r2SCAN with semicore states gives a Ga atom (bonded to 5 O at 1.87 to 1.97 Å) in amorphous InGaZnO4 of low density (5.24 g/cm³) (defect-free, quenched sample 1) (remark: such values missed their lab check; a learned potential made the glass) a C_Q (e²qQ/h) of ⁷¹Ga of 10.9 MHz.

HSE06 on r2SCAN geometries gives a Ga atom (bonded to 4 O; 2.95 Å from the defect) at an O vacancy holding one H (charge -1; as H on metal; the missing O was bonded to 3 Ga; nearest metals Ga at 1.7 Å, Ga at 1.8 Å, Ga at 2.5 Å, Ga at 3.0 Å and Ga at 3.7 Å) in a-Ga2O3 (remark: such values missed their lab check; a learned potential made the glass; metals trap two of the electrons, and in HSE06 such forms are almost never as stable as charge +1) a C_Q (e²qQ/h) of ⁷¹Ga of 34.1 MHz.

LAK on r2SCAN geometries gives a Ga atom (bonded to 4 O; 3.32 Å from the defect) at an O vacancy holding one H (charge +1; as H on metal; the missing O was bonded to 2 Ga and 1 Zn; nearest metals Ga at 1.7 Å, Zn at 1.9 Å, Ga at 2.1 Å, Ga at 2.9 Å and In at 3.5 Å) in amorphous In-Ga-Zn oxide (In:Ga:Zn = 1:3:2) (remark: such values missed their lab check; a learned potential made the glass) a C_Q (e²qQ/h) of ⁷¹Ga of 16.9 MHz.

DFT (r2SCAN) gives a Ga atom (bonded to 5 O at 1.86 to 2.09 Å) in amorphous In-Ga-Zn-O (In:Ga:Zn = 2:1:1) (pristine structure from quench run 7) (remark: such values missed their lab check; a learned potential made the glass) a C_Q (e²qQ/h) of ⁷¹Ga of -17.1 MHz and an asymmetry η_Q of the quadrupole coupling tensor of 0.61.

DFT (r2SCAN) predicts that a Ga atom (bonded to 5 O; 3.57 Å from the defect) at an O vacancy (charge 0; the missing O was bonded to 3 Ga; nearest metals Ga at 1.6 Å, Ga at 1.7 Å, Ga at 2.4 Å, Ga at 2.8 Å and Ga at 3.2 Å) in amorphous In-Ga-Zn-O (In:Ga:Zn = 1:4:1) (remark: such values missed their lab check; a learned potential made the glass) has a C_Q (e²qQ/h) of ⁷¹Ga of 8.4 MHz and an asymmetry η_Q of the quadrupole coupling tensor of 0.27.

HSE06 on r2SCAN geometries gives a Ga atom (bonded to 5 O; 3.81 Å from the defect) at an O vacancy (charge +2; the missing O was bonded to 4 Ga; nearest metals Ga at 2.1 Å, Ga at 2.1 Å, Ga at 2.1 Å, Ga at 2.2 Å and Ga at 3.3 Å) in amorphous In-Ga oxide (In:Ga = 1:2) (remark: such values missed their lab check; a learned potential made the glass) a C_Q (e²qQ/h) of ⁷¹Ga of 11.5 MHz.

LAK on r2SCAN geometries gives a Ga atom (bonded to 4 O; 2.41 Å from the defect) at interstitial H (charge -1; as a hydroxyl; nearest metals Ga at 2.4 Å, In at 2.6 Å, Ga at 2.9 Å, Ga at 3.0 Å and Ga at 3.1 Å) in amorphous In-Ga oxide (In:Ga = 1:1) (remark: such values missed their lab check; a learned potential made the glass; metals trap two of the electrons, and in HSE06 such forms are almost never as stable as charge +1; includes a lasting rearrangement of the glass) a C_Q (e²qQ/h) of ⁷¹Ga of 30.4 MHz.